First-principles data

## As migration along O-Si⁴⁺-O at the Si(110)/SiO₂ interface under +2.4% strain (model C, around site 5, Si-O-Si angles 129° and 154°)
HSE06 (VASP, on a learned potential's structure, spin orbit: False) results
reaction energy of the hop: -0.370 eV

## S jump between two O neighbors of Si⁴⁺ around site 128 in oxygen-deficient amorphous SiO₂ (one O vacancy, Si-O-Si = 166° and 131°)
r2SCAN (VASP, relaxed, arrangements: 3) results
reaction energy of the hop: -0.240 eV

## Si diffusion step along Si⁰–Si³⁺–O in SiO₂/Si(001) interface model A (entry 1, d(Si–Si) = 2.39 Å, ∠Si–O–Si = 118°) at strain ε = +3.2%
r2SCAN (CP2K, relaxed, arrangements: 3) results
reaction energy of the hop: 1.56 eV

## oxygen migration along O–Si⁴⁺–O in amorphous SiO₂ (model B, site 32, Si–O–Si angles of 129° and 137°)
HSE06 results
reaction energy of the hop: 0.140 eV

## Ge hopping along Si⁴⁺-S(for O)-Si⁴⁺ in amorphous SiO2, model B (across 9: Si-O-Si 129°) at -3.9% strain with charge +1
HSE06 (CP2K, on relaxed structures, arrangements: 3) results
reaction energy of the hop: 0.150 eV

## Bi jump via Si3+–O–Si4+ in Si(110)–SiO₂ interface model C (crossing site 5, ∠Si–O–Si = 132°)
r2SCAN (CP2K, relaxed, force limit: 0.5, mesh: 1, spin orbit: False) results
reaction energy of the hop: 0.08 eV

## N hopping along O-Si⁴⁺-O in amorphous SiO2, model A (around 79: Si-O-Si 137° and 138°)
r2SCAN (VASP, on a learned potential's structure, mesh: 2) results
reaction energy of the hop: -0.120 eV

## B migration in the +1 charge state along the Si²⁺–Si³⁺–O path at the Si(110)/SiO₂ interface (model E, entry 42, Si–Si distance 2.34 Å, Si–O–Si angle 141°)
r2SCAN (VASP, on a learned potential's structure) results
reaction energy of the hop: 0.120 eV

## H jump along Si(0)-Si(2+)-O in SiO₂/Si(001) interface model A (entry 30, Si-Si bond length 2.39 Å, Si-O-Si bond angle 141°) with an applied strain of +1.0% and a net charge of +1
HSE06 (VASP, on relaxed structures, repeats: 2x1x1) results
reaction energy of the hop: 0.170 eV

## Si hopping along Si³⁺-Ge(for O)-Si⁴⁺ at a Si(001)/SiO2 interface, model A (across 2: Si-O-Si 124°)
r2SCAN (CP2K, relaxed, arrangements: 3, basis: DZVP) results
reaction energy of the hop: 0.130 eV

## C jump from O to NH (replacing O) across Hf (replacing Si⁴⁺) in Si(110)/SiO₂ interface model A (site 7, Si-O-Si bond angles of 128° and 145°)
PET-MAD (a learned potential) results
reaction energy of the hop: -1.80 eV

## Sb jump via Si3+–O–Si4+ in Si(110)–SiO₂ interface model C (crossing site 5, ∠Si–O–Si = 132°)
r2SCAN (VASP, relaxed, cutoff ev: 600, force limit: 0.01, mesh: 3, spin orbit: False) results
reaction energy of the hop: 0.130 eV

## S hopping along Si⁴⁺-O-Al(for Si⁴⁺) in amorphous SiO2, model C (across 1: Si-O-Si 109°) at -2.1% strain with charge -1
HSE06 results
reaction energy of the hop: 0.130 eV